DFT results

At the RPBE level, manganese impurity at the (112̄3)[11̄00] symmetric tilt boundary in hexagonal close-packed ruthenium (solute coverage of one atom per 0.83 nm²) (remark: only its sign in r2SCAN was checked against measurements) shows a Rice-Wang change in work of separation per solute atom, solute at its most stable site on either fracture surface (negative if embrittling) of -0.34 eV.

At the r2SCAN meta-GGA level, palladium solute at the Σ11[11̄0](113) symmetrical tilt grain boundary in face-centered cubic copper (solute coverage of one atom per 0.85 nm²) (remark: only its sign was checked against measurements) shows a Rice-Wang strengthening energy per solute atom (positive = strengthening, negative = embrittling), solute left at its as-cleaved site of 0.05 eV and a W_sep(segregated) − W_sep(clean), as-cleaved solute position of 0.01 J/m2.

According to DFT (PBEsol), Ag segregated at the Σ9 (221)[11̄0] symmetric tilt grain boundary in bcc Mo (solute coverage of one atom per 0.89 nm²) (remark: only its sign in r2SCAN was checked against measurements) has a Rice-Wang change in work of separation per solute atom, solute at its most stable site on either fracture surface (negative if embrittling) of -1.38 eV.